First-principles data

Task: estimate the r2SCAN result for near-interface trivalent silicon (two Si back bonds, one O back bond), Hf<sub>0.5</sub>Zr<sub>0.5</sub>O<sub>2</sub>/SiO<sub>2</sub> bilayer on Si(001) (0.6 Å into the Si from interface 1, the upper (001) face of Si against SiO2, total charge 0, reaction: Si• + H2 → Si-H + H) (remark: one path at one site in one model; the released atom ends up bonded, not free; only H's modes are counted; the same calculation in HSE06 missed its lab check).
Answer: zero-point correction to the forward barrier (with hydrogen) -0.108 eV, zero-point correction to the forward barrier (with deuterium) -0.077 eV, zero-point correction to the reverse barrier (with hydrogen) -0.147 eV, zero-point correction to the reverse barrier (with deuterium) -0.104 eV, zero-point correction to the reaction energy (with hydrogen) 0.039 eV and zero-point correction to the reaction energy (with deuterium) 0.027 eV

Task: estimate the r2SCAN result for an O atom (bonded to 4 Zn; 3.06 Å from the defect) at an O vacancy (charge +2; the missing O was bonded to 2 In and 1 Zn; nearest metals In at 2.3 Å, Zn at 2.3 Å, In at 2.7 Å, Zn at 2.8 Å and Zn at 2.9 Å) in amorphous indium-zinc oxide (1:3 In:Zn) (remark: not checked against measurements; a learned potential made the glass; without the cell's charged background, about 0.2 eV higher per unit of positive charge; with the core hole its sign may differ).
Answer: initial-state O 1s binding-energy shift (relative to its element's mean in the defect-free film) 0.36 eV and initial-state O 1s binding-energy shift (relative to the same atom without the defect) 0.25 eV

Task: estimate the RPBE//r2SCAN+rVV10 result for the removal of one surface atom as CuH(g) on copper (110) surface, bare before adsorption, with 11.2 × 10¹⁴ H atoms/cm² adsorbed (surface unit cell of 0.72 nm²) (remark: not checked against measurements; an upper bound).
Answer: removal energy (at the easiest site found, with any ligands taken from the surface) 2.74 eV

Q: What does HSE06 ΔSCF on r2SCAN geometries give for a Ga atom (with a share of the trapped electrons; neighbours O at 1.85, 1.90 and 1.95 Å; nearest metal In at 2.61 Å; 2.29 Å from the defect) at interstitial H (charge -1; as a hydroxyl; nearest metals Zn at 2.3 Å, Ga at 2.3 Å, Zn at 2.6 Å, Zn at 2.7 Å and In at 2.7 Å) in amorphous In-Ga-Zn oxide (In:Ga:Zn = 4:2:3) (remark: not checked against measurements; a learned potential made the glass; metals trap two of the electrons, and in HSE06 such forms are almost never as stable as charge +1; without the cell's charged background, about 0.2 eV higher per unit of positive charge)?
A: The core-level Ga 2p binding-energy shift (relative to its element's mean in the defect-free film) is -0.17 eV.